Computed values

MoHgInF6 (P312), on the lattice of MoZnInF6 by HSE → mean nearest-neighbour distance 2.136 Å, average nearest-neighbor distance at the 6-coordinate Hg site 2.280 Å
Mo3S4Se2 (P3m1, trigonal), using the Zr3S4Se2 cell parameters by r²SCAN+rVV10 (remark: doubtful: two programs disagree under rVV10) → mean nearest-neighbour distance 2.509 Å, average nearest-neighbor distance at the 6-coordinate Mo site 2.531 Å
SrCa2Tl2As4 (C2/m), on the lattice of SrCa2In2As4 by r²SCAN → mean nearest-neighbour distance 2.770 Å, average nearest-neighbor distance at the 4-coordinate Tl site 2.753 Å
BaSr3Cl4I4 (I4mm, tetragonal), using the BaSr3Cl4Br4 cell parameters by r²SCAN → mean nearest-neighbour distance 3.094 Å, average nearest-neighbor distance at the 10-coordinate I site 3.510 Å
YNi3Zn2 (P6/mmm, hexagonal), using the YNi3Cu2 cell parameters by r²SCAN → mean nearest-neighbour distance 2.489 Å, average nearest-neighbor distance at the 6-coordinate Zn site 2.420 Å
orthorhombic tungsten(VI) oxide (Pbcn, orthorhombic), uniaxial ε_[100] = +1%, ε⊥ = 0 by HSE → mean nearest-neighbour distance 1.776 Å, minimum first-shell distance around W 1.761 Å, largest W–ligand distance in the first coordination shell 2.122 Å
Au3ZnGa2 (P4/mmm, tetragonal), using the Ir3ZnGa2 cell parameters by r²SCAN → mean nearest-neighbour distance 2.603 Å, average nearest-neighbor distance at the 8-coordinate Au site 2.610 Å
B3 zinc(II) oxide, uniaxial ε_[001] = +2.4%, ε⊥ = 0 by HSE → mean nearest-neighbour distance 1.995 Å, minimum first-shell distance around O 1.995 Å, largest O–ligand distance in the first coordination shell 1.995 Å
HfNbCGa (P63mc), on the lattice of HfNbCSn by r²SCAN → mean nearest-neighbour distance 2.429 Å, average nearest-neighbor distance at the 12-coordinate Ga site 3.125 Å
calcium telluride (CaTe) (P63/mmc, hexagonal), uniaxial ε_[1-100] = +1.5%, ε⊥ = 0 by r²SCAN → mean nearest-neighbour distance 3.219 Å, minimum first-shell distance around Te 3.219 Å, largest Te–ligand distance in the first coordination shell 3.231 Å
CsK2InCl6 (R3, rhombohedral), +2% biaxial (0001) strain at constant perpendicular cell length by r²SCAN → mean nearest-neighbour distance 2.760 Å, minimum first-shell distance around K 3.115 Å, largest K–ligand distance in the first coordination shell 3.355 Å
Mg4SSe2Te (P-4m2, tetragonal), uniaxial ε_[110] = +1.6%, ε⊥ = 0 by r²SCAN → mean nearest-neighbour distance 2.583 Å, minimum first-shell distance around Se 2.593 Å, largest Se–ligand distance in the first coordination shell 2.603 Å
MgTiAu2Si2 (P-6m2, hexagonal), using the MgScAu2Si2 cell parameters by r²SCAN → mean nearest-neighbour distance 2.601 Å, average nearest-neighbor distance at the 14-coordinate Ti site 2.991 Å
Ba3Bi2 (P-3m1, trigonal), using the Sr3Bi2 cell parameters by GGA-PBEsol → mean nearest-neighbour distance 3.381 Å, mean first-shell distance at the Ba site 3.773 Å
Zr4CN2 (I-4m2, tetragonal), using the Nb4CN2 cell parameters by r²SCAN → mean nearest-neighbour distance 2.156 Å, mean first-shell distance at the Zr site 2.193 Å
ScZrRuCo (P4mm, tetragonal), +2.4% biaxial (100) strain at constant perpendicular cell length by r²SCAN → mean nearest-neighbour distance 2.787 Å, minimum first-shell distance around Co 2.762 Å, largest Co–ligand distance in the first coordination shell 3.323 Å
LaScPt2Zn (I-4m2, tetragonal), +3% biaxial (001) strain at constant perpendicular cell length by r²SCAN → mean nearest-neighbour distance 2.834 Å, minimum first-shell distance around Zn 2.721 Å, largest Zn–ligand distance in the first coordination shell 2.981 Å
chalcopyrite silver thiogallate (I-42d, tetragonal), -4.5% biaxial (001) strain at constant perpendicular cell length by r²SCAN → mean nearest-neighbour distance 2.287 Å, minimum first-shell distance around S 2.232 Å, largest S–ligand distance in the first coordination shell 2.453 Å
VC (Cmcm), on the lattice of VB by GGA-PBEsol → mean nearest-neighbour distance 2.030 Å, average nearest-neighbor distance at the 2-coordinate C site 2.073 Å
Al2PSb (R3m), on the lattice of Ga2PSb by r²SCAN → mean nearest-neighbour distance 2.457 Å, average nearest-neighbor distance at the 4-coordinate Al site 2.516 Å
InAsS4 (I-4, tetragonal), using the InPS4 cell parameters by r²SCAN → mean nearest-neighbour distance 2.221 Å, average nearest-neighbor distance at the 4-coordinate As site 2.169 Å
VMoF6 (R-3), +2.25% uniaxial strain along [11-20], other dimensions held by HSE → mean nearest-neighbour distance 1.954 Å, minimum first-shell distance around F 1.936 Å, largest F–ligand distance in the first coordination shell 2.052 Å
ZrWSe4 (P2/m), on the lattice of ZrTiSe4 by rVV10 → mean nearest-neighbour distance 2.644 Å, average nearest-neighbor distance at the 6-coordinate W site 2.629 Å
Sc3TiAu4 (P4/mmm, tetragonal), using the Sc3TiIr4 cell parameters by r²SCAN → mean nearest-neighbour distance 2.749 Å, mean first-shell distance at the Au site 2.929 Å